Simulation summary

Task: estimate the r2SCAN result for a Zn atom (bonded to 4 O; 3.84 Å from the defect) at an O vacancy holding one H (charge +1; as H on metal; the missing O was bonded to 2 Ga and 2 Zn; nearest metals Zn at 1.7 Å, Ga at 1.9 Å, Ga at 2.3 Å, Zn at 2.4 Å and Ga at 3.4 Å) in amorphous In-Ga-Zn-O (In:Ga:Zn = 1:3:2) (remark: such values missed their lab check; a learned potential made the glass).
Answer: electric quadrupole interaction constant C_Q(⁶⁷Zn) 24.3 MHz and η_Q 0.86

Task: estimate the r2SCAN with semicore states result for a Zn atom (bonded to 4 O at 1.92 to 2.02 Å) in amorphous Ga-Zn oxide (Ga:Zn = 1:5) (defect-free, quenched sample 3) (remark: such values missed their lab check; a learned potential made the glass).
Answer: electric quadrupole interaction constant C_Q(⁶⁷Zn) 19.8 MHz

Task: estimate the HSE06 on r2SCAN geometries result for a Zn atom (bonded to 4 O; 3.61 Å from the defect) at interstitial H (charge -1; as H on metal; nearest metals Zn at 1.6 Å, Zn at 1.9 Å, In at 2.2 Å, Zn at 3.0 Å and Zn at 3.1 Å) in a-InZnO (In:Zn = 1:3) (remark: such values missed their lab check; a learned potential made the glass; usually not the lowest form at this charge).
Answer: electric quadrupole interaction constant C_Q(⁶⁷Zn) 11.1 MHz

Task: estimate the HSE06 on r2SCAN geometries result for a Zn atom (bonded to 4 O; 3.45 Å from the defect) at interstitial H (charge +1; as a hydroxyl; nearest metals Zn at 2.3 Å, Zn at 2.4 Å, Zn at 2.6 Å, Zn at 2.7 Å and Zn at 2.8 Å) in amorphous In-Zn oxide (In:Zn = 1:5) (remark: such values missed their lab check; a learned potential made the glass; includes a lasting rearrangement of the glass).
Answer: electric quadrupole interaction constant C_Q(⁶⁷Zn) 14.1 MHz

Q: What does r2SCAN give for a Zn atom (bonded to 4 O and 1 H; to 5 O without the defect; 1.94 Å from the defect) at an O vacancy holding one H (charge -1; as H on metal; the missing O was bonded to 2 In and 2 Zn; nearest metals In at 1.9 Å, Zn at 2.1 Å, Zn at 2.1 Å, In at 2.2 Å and Zn at 3.5 Å) in a-InZnO (In:Zn = 1:2) (remark: such values missed their lab check; a learned potential made the glass; it may ionize in a larger cell; metals trap two of the electrons, and in HSE06 such forms are almost never as stable as charge +1)?
A: The electric quadrupole interaction constant C_Q(⁶⁷Zn) is 21.3 MHz and the η_Q is 0.43.

Q: What does LAK on r2SCAN geometries give for a Zn atom (bonded to 4 O at 1.85 to 2.03 Å) in a-GaZnO (Ga:Zn = 1:1) (defect-free, quenched sample 3) (remark: such values missed their lab check; a learned potential made the glass)?
A: The electric quadrupole interaction constant C_Q(⁶⁷Zn) is -25.2 MHz.

Task: estimate the LAK on r2SCAN geometries result for a Zn atom (bonded to 4 O; 3.03 Å from the defect) at interstitial H (charge +1; as a hydroxyl; nearest metals In at 2.5 Å, In at 2.6 Å, Ga at 2.6 Å, Zn at 2.7 Å and In at 2.7 Å) in amorphous In-Ga-Zn-O (In:Ga:Zn = 2:1:3) (remark: such values missed their lab check; a learned potential made the glass).
Answer: electric quadrupole interaction constant C_Q(⁶⁷Zn) 20.2 MHz

Task: estimate the LAK on r2SCAN geometries result for a Zn atom (bonded to 4 O; 3.49 Å from the defect) at an O vacancy (charge 0; the missing O was bonded to 1 Ga and 3 Zn; nearest metals Zn at 1.6 Å, Zn at 1.7 Å, Ga at 1.8 Å, Zn at 2.3 Å and Zn at 3.5 Å) in a-GaZnO (Ga:Zn = 1:2) (remark: such values missed their lab check; a learned potential made the glass).
Answer: electric quadrupole interaction constant C_Q(⁶⁷Zn) -22.0 MHz

Task: estimate the LAK on r2SCAN geometries result for a Zn atom (bonded to 4 O; 2.92 Å from the defect) at an O vacancy with one H 2.1 Å away (charge -1; as H on metal; the missing O was bonded to 1 Ga and 2 Zn; the metals nearest to the vacant site are Zn at 1.4 Å, Ga at 1.6 Å, Zn at 2.8 Å, Zn at 3.4 Å and Zn at 3.6 Å) in InGaZnO4 in the amorphous state (remark: such values missed their lab check; a learned potential made the glass; metals trap two of the electrons, and in HSE06 such forms are almost never as stable as charge +1; the sign means little, as η is near 1).
Answer: electric quadrupole interaction constant C_Q(⁶⁷Zn) 24.7 MHz

Task: estimate the LAK on r2SCAN geometries result for a Zn atom (bonded to 3 O; to 4 O without the defect; 1.73 Å from the defect) at an O vacancy (charge 0; the missing O was bonded to 1 In and 2 Zn; nearest metals Zn at 1.6 Å, Zn at 1.7 Å, In at 1.8 Å, Zn at 2.8 Å and In at 3.0 Å) in amorphous In-Ga-Zn oxide (In:Ga:Zn = 1:1:4) (remark: such values missed their lab check; a learned potential made the glass; the sign means little, as η is near 1).
Answer: electric quadrupole interaction constant C_Q(⁶⁷Zn) 9.9 MHz

Q: What does HSE06 on r2SCAN geometries give for a Zn atom (bonded to 4 O; 3.43 Å from the defect) at interstitial H (charge -1; as H on metal; nearest metals Zn at 1.7 Å, In at 1.9 Å, Zn at 2.9 Å, Zn at 3.3 Å and Zn at 3.4 Å) in a-InZnO (In:Zn = 1:1) (remark: such values missed their lab check; a learned potential made the glass; usually not the lowest form at this charge; includes a lasting rearrangement of the glass)?
A: The electric quadrupole interaction constant C_Q(⁶⁷Zn) is -28.2 MHz.

Task: estimate the r2SCAN with semicore states result for a Zn atom (bonded to 4 O at 1.88 to 2.09 Å) in amorphous Ga-Zn oxide (Ga:Zn = 2:1) (defect-free, quenched sample 8) (remark: such values missed their lab check; a learned potential made the glass).
Answer: electric quadrupole interaction constant C_Q(⁶⁷Zn) 23.0 MHz

Task: estimate the LAK on r2SCAN geometries result for a Zn atom (bonded to 3 O at 1.89 to 1.96 Å) in amorphous In-Ga-Zn-O (In:Ga:Zn = 3:1:1) (defect-free, quenched sample 8) (remark: such values missed their lab check; a learned potential made the glass).
Answer: electric quadrupole interaction constant C_Q(⁶⁷Zn) 49.9 MHz

Task: estimate the r2SCAN result for a Zn atom (bonded to 4 O; 3.60 Å from the defect) at an O vacancy (charge +2; the missing O was bonded to 1 Ga and 3 Zn; nearest metals Zn at 2.1 Å, Zn at 2.3 Å, Ga at 2.9 Å, Zn at 2.9 Å and Zn at 3.4 Å) in amorphous In-Ga-Zn oxide (In:Ga:Zn = 1:1:2) (remark: such values missed their lab check; a learned potential made the glass).
Answer: electric quadrupole interaction constant C_Q(⁶⁷Zn) 24.5 MHz and η_Q 0.08

Q: What does LAK on r2SCAN geometries give for a Zn atom (bonded to 4 O at 1.96 to 2.00 Å) (the higher in coupling of 2 such) in amorphous In-Ga-Zn-O (In:Ga:Zn = 1:4:1) (defect-free, quenched sample 3) (remark: such values missed their lab check; a learned potential made the glass)?
A: The electric quadrupole interaction constant C_Q(⁶⁷Zn) is 19.0 MHz.

Task: estimate the r2SCAN result for a Zn atom (bonded to 5 O; to 4 O without the defect; 2.25 Å from the defect) at an O vacancy (charge +2; the missing O was bonded to 2 In and 1 Zn; nearest metals Zn at 2.3 Å, In at 2.3 Å, In at 2.5 Å, Zn at 3.0 Å and Zn at 3.1 Å) in a-InZnO (In:Zn = 5:1) (remark: such values missed their lab check; a learned potential made the glass).
Answer: electric quadrupole interaction constant C_Q(⁶⁷Zn) 27.5 MHz and η_Q 0.37

Task: estimate the LAK on r2SCAN geometries result for a Zn atom (bonded to 4 O; 2.97 Å from the defect) at an O vacancy (charge 0; the missing O was bonded to 3 In and 1 Ga; nearest metals In at 1.5 Å, Ga at 1.8 Å, In at 2.3 Å, In at 2.4 Å and Zn at 3.0 Å) in amorphous In-Ga-Zn oxide (In:Ga:Zn = 3:1:2) (remark: such values missed their lab check; a learned potential made the glass; it may ionize in a larger cell).
Answer: electric quadrupole interaction constant C_Q(⁶⁷Zn) 27.1 MHz

Q: What does LAK on r2SCAN geometries give for a Zn atom (bonded to 4 O; to 5 O without the defect; 2.25 Å from the defect) at interstitial H (charge -1; as a hydroxyl; nearest metals Zn at 2.2 Å, Zn at 2.4 Å, In at 2.5 Å, Zn at 2.7 Å and In at 2.7 Å) in amorphous In-Ga-Zn-O (In:Ga:Zn = 5:1:6) (remark: such values missed their lab check; a learned potential made the glass; it may ionize in a larger cell; metals trap two of the electrons, and in HSE06 such forms are almost never as stable as charge +1)?
A: The electric quadrupole interaction constant C_Q(⁶⁷Zn) is 21.5 MHz.

Q: What does r2SCAN give for a Zn atom (bonded to 4 O; 3.92 Å from the defect) at an O vacancy with one H 4.2 Å away (charge -1; as H on metal; the missing O was bonded to 1 Ga and 3 Zn; the metals nearest to the vacant site are Zn at 1.4 Å, Zn at 1.4 Å, Zn at 1.6 Å, Zn at 3.4 Å and Zn at 3.4 Å) in amorphous In-Ga-Zn oxide (In:Ga:Zn = 1:3:6) (remark: such values missed their lab check; a learned potential made the glass; metals trap two of the electrons, and in HSE06 such forms are almost never as stable as charge +1)?
A: The electric quadrupole interaction constant C_Q(⁶⁷Zn) is -18.9 MHz and the η_Q is 0.54.

Q: What does LAK on r2SCAN geometries give for a Zn atom (bonded to 4 O; 1.94 Å from the defect) at an O vacancy (charge +2; the missing O was bonded to 2 In and 1 Zn; nearest metals Zn at 1.9 Å, In at 2.2 Å, In at 2.3 Å, In at 3.2 Å and In at 3.5 Å) in amorphous In-Ga-Zn-O (In:Ga:Zn = 10:1:1) (remark: such values missed their lab check; a learned potential made the glass)?
A: The electric quadrupole interaction constant C_Q(⁶⁷Zn) is -22.3 MHz.

Task: estimate the LAK on r2SCAN geometries result for a Zn atom (bonded to 5 O; 3.99 Å from the defect) at interstitial H (charge +1; as a hydroxyl; nearest metals Ga at 2.5 Å, Ga at 2.5 Å, Zn at 2.9 Å, In at 3.0 Å and In at 4.0 Å) in amorphous In-Ga-Zn-O (In:Ga:Zn = 1:2:1) (remark: such values missed their lab check; a learned potential made the glass; includes a lasting rearrangement of the glass).
Answer: electric quadrupole interaction constant C_Q(⁶⁷Zn) 15.3 MHz

Q: What does LAK on r2SCAN geometries give for a Zn atom (bonded to 4 O at 1.92 to 2.07 Å) in a-InZnO (In:Zn = 2:1) (defect-free, quenched sample 3) (remark: such values missed their lab check; a learned potential made the glass)?
A: The electric quadrupole interaction constant C_Q(⁶⁷Zn) is 21.5 MHz.

Q: What does r2SCAN give for a Zn atom (bonded to 5 O; to 6 O without the defect; 3.84 Å from the defect) at interstitial H (charge +1; as a hydroxyl; nearest metals Ga at 2.3 Å, Ga at 2.8 Å, Ga at 2.9 Å, Zn at 2.9 Å and Ga at 3.1 Å) in a-GaZnO (Ga:Zn = 5:1) (remark: such values missed their lab check; a learned potential made the glass)?
A: The electric quadrupole interaction constant C_Q(⁶⁷Zn) is 11.4 MHz and the η_Q is 0.47.

Task: estimate the LAK on r2SCAN geometries result for a Zn atom (bonded to 4 O; 3.21 Å from the defect) at an O vacancy holding one H (charge -1; as H on metal; the missing O was bonded to 2 In, 1 Ga and 1 Zn; nearest metals Ga at 1.8 Å, In at 2.1 Å, In at 2.2 Å, Zn at 2.2 Å and In at 3.5 Å) in amorphous In-Ga-Zn-O (In:Ga:Zn = 5:1:3) (remark: such values missed their lab check; a learned potential made the glass; it may ionize in a larger cell; metals trap two of the electrons, and in HSE06 such forms are almost never as stable as charge +1; the sign means little, as η is near 1).
Answer: electric quadrupole interaction constant C_Q(⁶⁷Zn) 20.0 MHz